According to DFT-PBE, ordered Ga0.5Al0.5P [P-4m2, tetragonal] has a volume per atom of 21 Å3/atom. According to DFT-PBE, ZrSi2O6 [C222] (on the lattice of GeSi2O6) has a nearest-neighbor distance averaged over all atoms of 1.634 Å and an average nearest-neighbor distance at the 4-coordinate Zr site of 1.938 Å. At the DFT-PBEsol level, Pb9Si2C5 [Pm, monoclinic] shows a mass per unit volume of 9.395 g/cm3, a nearest-neighbor distance averaged over all atoms of 2.225 Å, an a of 9.159 Å, a b-axis lattice constant of 3.050 Å, a unit-cell edge length c of 12.66 Å and a β angle of the conventional unit cell of 98.23 deg. At the DFT-PBEsol level, GaAlPAs [Pmm2, orthorhombic] (-0.5% isotropic strain within the (001) plane) (remark: without LO-TO splitting) shows a highest Γ-point phonon frequency of 435 cm-1. According to DFT-PBEsol, HfSnO4 [I41/a] (at 12 GPa) has a harmonic mean of the directional hole effective masses of 1.768 m0. According to PBE+U, Mn2FeVO6 [P-1] has a heat of formation of -2.0 eV atom⁻¹. According to BLYP, a free-standing 2D crystal of ordered FeS0.5Te0.5 (uniaxially strained in-plane by +4.8%, normal to a shortest lattice vector) has a mean density of states in a window of roughly ±0.2 eV centred on E_F of 0.642 states/eV per atom. According to SevenNet-l3i5 (machine-learned potential), La3TiAl2O9 [P4/mmm, tetragonal] has a G_H of 90.81 GPa, a VRH Young's modulus of 235.7 GPa, an elastic stiffness c11 of 311.9 GPa, an elastic stiffness c12 of 149.8 GPa, an elastic stiffness c13 of 134.7 GPa and an elastic stiffness c33 of 288.0 GPa.